Calculated properties

wurtzite ZnO alloyed with Na and Ga at 16.7% and 16.7% of the cation sites, respectively, stress-free, one quasi-random Zn32Na8Ga8O48 cell | r2SCAN (remark: not checked against measurements) | unit-cell parameter a 3.285 angstrom | cell length c 5.242 angstrom